Computed values

ZnCdMgO$_3$ [C2/m] | PBEsol+D3 (remark: doubtful: it includes the strain energy of another functional's geometry) | E$_f$ -1.72 eV/atom
ordered GeS$_{0.5}$Se$_{0.5}$ [Pmn2$_1$] | r²SCAN (remark: doubtful: it includes the strain energy of another functional's geometry) | E$_f$ -0.23 eV/atom
zinc-blende FeN [F$\bar{4}$3m] | revPBE (remark: doubtful) | E$_f$ -0.11 eV/atom
MoSeTe [R3m] | rVV10 (remark: doubtful: it includes the strain energy of another functional's geometry) | E$_f$ -0.31 eV/atom